DFT results

[r²SCAN+rVV10] Bi7NbSb24S48 (Cm): rigidity modulus = 18 GPa, Young's modulus = 45 GPa
[DFT-HSE06] CdGe2O5 (P-1): formation energy = -1.6 eV/atom